{"formula": "SrTiO3 (amorphous)", "case": "reaction Sr-O + H2 → Sr-H + H-O of one molecule with one Sr-O bond, at one 2.47 Å bond picked for a low product, with the attacked Sr bonded to 8 O, and the leaving O to 1 Ti and 2 Sr at angles of 102° and 117° to the bond", "xc": "rev-vdW-DF2 on r2SCAN+rVV10 geometries", "remark": "barely checked against measurements; a learned potential made the glass; other bonds change too; probably about 0.2 eV too low, to judge by coupled cluster on molecules; the search is unsure in glasses with a metal; reducing the cations instead may be far more favourable; the attacked bond doesn't fully break; a higher saddle may lie on the way", "saddle-point energy (isolated molecule + pristine glass taken as zero) [eV]": 0.89, "activation energy relative to the molecule's lowest-energy state next to the bond [eV]": 0.50}
{"formula": "monoclinic zirconium(IV) oxide", "case": "vacancy–Sr defect pair (V_O–Sr_Zr), charge -1, spin 1/2, on the O site with 3 Zr at a mean 2.09 Å, about C1 symmetry, nucleus: Sr with 6 O at 2.29 to 2.53 Å, part of the defect, 3.78 Å from the atom with the most spin", "xc": "HSE", "remark": "the isotropic part lacks core polarization", "isotropic ⁸⁷Sr hyperfine coupling constant [MHz]": -53.9, "axial hyperfine constant b(⁸⁷Sr) (with A∥ = a + 2b) [MHz]": -6.05}
{"formula": "indium gallium oxide (amorphous, 1 In per 5 Ga)", "case": "O atom (neighbours Ga at 1.81 Å (which has 4 O), Ga at 1.86 Å (4 O), Ga at 1.93 Å (5 O)), defect-free, quenched sample 5, 1 eV broadening, energy scale calibrated to ZnO's measured peak", "xc": "r2SCAN with a full core hole", "remark": "such values missed their lab check; a learned potential made the glass", "X-ray absorption onset E_onset at the O K edge (0.25 Mb criterion) [eV]": 533.14, "center of gravity of the O K-edge absorption from 528 to 548 eV [eV]": 539.17, "O K-edge XANES peak energy (peak 1 of 3) [eV]": 535.3, "O K-edge absorption peak energy (2nd of 3 peaks) [eV]": 537.9, "hν at O K-edge XAS peak 3 of 3 [eV]": 544.6}
{"formula": "AlN(10-10) surface with every topmost Al capped by one NH2 and every topmost N by one H", "case": "W atom (bonded to 6 F, and to N of the surface) of intact adsorbed WF6, coverage 1.08 per nm²", "xc": "r2SCAN ΔSCF on r2SCAN+rVV10 geometries", "remark": "its lab check passed, but had no case like this; its calibration, in a metal, may not carry over; at best metastable, as a reacted form is lower; a bond of the surface opens; less sure, as electrons probably drifted into a level that the hole pulls down; less sure for a transition metal in a compound", "W 4f7/2 binding energy (referenced to the vacuum level of the adsorbate-free surface, calibrated to one measured line) [eV]": 40.51}